Simulation summary

Task: estimate the r2SCAN result for intermetallic La2Ru2Ga in C2/c.
Answer: unscreened free-electron (Drude) plasma energy 2.44 eV, minimum unscreened ħω_p over polarizations 1.74 eV, energy of the lowest plasmon mode 11.35 eV, total solar absorptance of an opaque surface 43 %, daylight transmission at 10 nm thickness 16 % and hyperbolic spectral bandwidth Δ(ħω) 0.00 eV

Q: What does r2SCAN give for RaCN2 in R-3m?
A: The hole effective mass in the ab plane is 1.8 m₀ and the hole effective mass along [001] is 1.0 m₀.

Q: What does HSE06 give for MgSnS2O8 in C2/m?
A: The calculated band-gap energy is 5.40 eV.

Q: What does r2SCAN+rVV10 give for potassium neodymium sulfide (KNdS2) in R-3m?
A: The electric field gradient Vzz at K is -1.32 ×10²¹ V/m², the EFG asymmetry parameter η at the K site is 0.00, the magnitude of the K quadrupole coupling constant is 1.92 MHz, the highest nuclear quadrupole resonance frequency of potassium is 0.961 MHz, the electric field gradient Vzz at S is 0.089 ×10²¹ V/m² and the EFG asymmetry parameter η at the S site is 0.00.